First-principles data

Crystal & System & Functional & Remark & Quadrupole coupling C_Q of ⁷¹Ga [MHz] & Field-gradient asymmetry η \\
\hline
a-InGaZnO4 at a low density of 4.75 g/cm³ & Ga atom (bonded to 4 O; 3.98 Å from the defect) at interstitial H (charge +1; as a hydroxyl; nearest metals Ga at 2.5 Å, Ga at 2.5 Å, Zn at 2.6 Å, In at 2.9 Å and In at 3.2 Å) & r²SCAN & such values missed their lab check; a learned potential made the glass; the structure isn't a minimum in HSE06 & 7.9 & 0.21 \\